DFT results

compound & symmetry & system & method & remark & result \\
\hline
alpha-bismuth ferrite & - & for T = 300 K & r2SCAN+U & - & median mean free path of heat carriers 45 nm; median group velocity of heat-carrying phonons 2.4 km/s; median lifetime of the phonons responsible for heat conduction 17 ps \\
tetragonal Ba$_4$Zr$_3$TiO$_{12}$ (barium zirconium titanium oxide) & I4mm & - & DFT (r2SCAN) & has imaginary modes & largest imaginary phonon frequency -66 cm-1; highest phonon frequency ω$_{max}$ 813 cm-1 \\